V12Ga3Sn (space group Pmmm) by DFT (PBEsol) → density of states within about 0.4 eV of the Fermi energy 1.346 states/eV per atom
Sc2AgGa (space group Fm-3m), neutral Sc-on-Ga antisite defect (ScGa), 32-atom supercell by r2SCAN meta-GGA → density of states within about 0.4 eV of the Fermi energy 0.924 states/eV per atom
Sr2Ga2Ge (space group C2/m), neutral vacancy on the Ge sublattice (VGe), 30-atom supercell by r²SCAN+D3(BJ)-ATM+SOC → density of states within about 0.4 eV of the Fermi energy 0.429 states/eV per atom
MgRuFeP2 (space group I-4m2) by DFT (PBEsol) → density of states within about 0.4 eV of the Fermi energy 0.536 states/eV per atom
Ti3NbMn4 (space group Pmmm) by DFT (PBEsol) → density of states within about 0.4 eV of the Fermi energy 1.019 states/eV per atom
BaPd2SnSb (space group P4/nmm) by HSE06 hybrid DFT → density of states within about 0.4 eV of the Fermi energy 0.427 states/eV per atom
SrAgCu2Sb2 (space group P-3m1), Hf at the Sr position (HfSr), substitution level 1/4 by r2SCAN meta-GGA → density of states within about 0.4 eV of the Fermi energy 0.286 states/eV per atom
Mo12PtGe3 (space group Pmmm), neutral Mo vacancy (site 3 of 5), 32-atom cell by DFT (PBEsol) → density of states within about 0.4 eV of the Fermi energy 0.666 states/eV per atom
MoP2 (space group Cmc21), In at the Mo position (InMo), substitution level 1/12 by DFT (PBEsol) → density of states within about 0.4 eV of the Fermi energy 0.250 states/eV per atom
TiMoReS6, nanosheet by DFT (PBEsol) → density of states within about 0.4 eV of the Fermi energy 0.204 states/eV per atom
L12 Pt3In (space group Pm-3m) by vdW-DF3-opt1 → density of states within about 0.4 eV of the Fermi energy 0.712 states/eV per atom
YNb3Fe8 (space group P3m1), neutral vacancy on the Fe sublattice (VFe) (next to 6 Fe, 3 Nb and 3 Y), 36-atom supercell by r2SCAN meta-GGA → density of states within about 0.4 eV of the Fermi energy 0.852 states/eV per atom, spin polarization P close to the Fermi level 10.04 %, M_tot per cell 45.81 μB, maximum spin magnetic moment on a single atom 2.661 μB
LaCu7O12 (space group Im-3), Pt at the Cu position (PtCu) (6-fold site), substitution level 1/14 by optB88-vdW → density of states within about 0.4 eV of the Fermi energy 0.495 states/eV per atom
LaPdTl (space group P31m), neutral N at an interstitial site (N_i), 27-atom supercell by rev-vdW-DF2 → density of states within about 0.4 eV of the Fermi energy 0.634 states/eV per atom
Th7Te12 (space group P-6), neutral Te vacancy (site 1 of 4), 38-atom cell by HISS → density of states within about 0.4 eV of the Fermi energy 0.224 states/eV per atom
ZrPdIn5 (space group P4/mmm), neutral vacancy on the Pd sublattice (VPd), 28-atom supercell by AM05 → density of states within about 0.4 eV of the Fermi energy 0.484 states/eV per atom
Fe2Co2PtNi3 (space group Pmm2) by vdW-DF-C09 → density of states within about 0.4 eV of the Fermi energy 0.891 states/eV per atom, spin polarization P close to the Fermi level -47.50 %, maximum spin magnetic moment on a single atom 2.852 μB
TaW3S7Se (space group Pm), P at the S position (PS) (site 5 of 7), substitution level 1/28 by GFN1-xTB (tight binding) → density of states within about 0.4 eV of the Fermi energy 0.418 states/eV per atom
Ir3Rh3Pt2Al8 (space group Fmm2) by HSE06 hybrid DFT → density of states within about 0.4 eV of the Fermi energy 0.199 states/eV per atom, ΔE_mix vs. Pmmm Rh3PtAl4 and Pmmm Ir3PtAl4 1.015 meV atom⁻¹
Y5S7 (space group C2/m), Br at the S position (BrS) (site 2 of 4), substitution level 1/21 by rev-vdW-DF2 → density of states within about 0.4 eV of the Fermi energy 0.249 states/eV per atom
ZrIn2Al (space group I4/mmm), Zn at the Al position (ZnAl), substitution level 1/9 by r2SCAN meta-GGA → density of states within about 0.4 eV of the Fermi energy 0.357 states/eV per atom
Pt9ZnIn2 (space group P4/mmm), Ag at the Pt position (AgPt) (site 1 of 4), substitution level 1/18 by r2SCAN meta-GGA → density of states within about 0.4 eV of the Fermi energy 0.662 states/eV per atom
delafossite PdCoO2 (space group R-3m), Ca at the Pd position (CaPd), substitution level 1/7 by LDA+U → density of states within about 0.4 eV of the Fermi energy 0.193 states/eV per atom
Zr3Co4Ge2Si2 (space group Immm) by HSE06 hybrid DFT → density of states within about 0.4 eV of the Fermi energy 0.392 states/eV per atom